Simulation summary

We ran r2SCAN meta-GGA on Cu_Hg (site 3 of 5) in CdHg5Te6 [P1] (site fraction 1/10) and found that its computed gap between the highest occupied and lowest unoccupied levels is 0.000 eV.
We ran WC on H_O (next to 1 Au and 2 Mn) in MnAuO3 [P-1] (site fraction 1/18) (remark: not the ground state) and found that its computed gap between the highest occupied and lowest unoccupied levels is 0.139 eV.
When Mg_Al (site 3 of 3) in In2Ga2Al3As7 [Cm] (site fraction 1/9) is calculated with DFT (PBEsol), the computed gap between the highest occupied and lowest unoccupied levels is 0.000 eV.
We ran HSE06 hybrid DFT on Re_Ti in Ti3Al [P63/mmc] (site fraction 1/18) and found that its computed gap between the highest occupied and lowest unoccupied levels is 0.000 eV.